Within hybrid DFT (HSE06), a defect pair of a substitutional Ge impurity at the Al site and an O self-interstitial (Ge_{Al}–O_{i}) in α-Al2O3 (charge 0, spin 1/2, about C1 symmetry, nucleus: O with 1 O at 1.85 Å and 3 Al at 1.85 to 2.01 Å, part of the defect and with the most spin) (remark: this charge is never the stable one) is found to have a smallest-magnitude principal value of the ¹⁷O hyperfine tensor of 32.6 MHz, a ¹⁷O principal hyperfine coupling constant (middle by magnitude) of 33.2 MHz, an oxygen-17 hyperfine interaction tensor eigenvalue farthest from zero of -242 MHz and a core correction A1c to the ¹⁷O Fermi-contact hyperfine coupling of 77.7 MHz.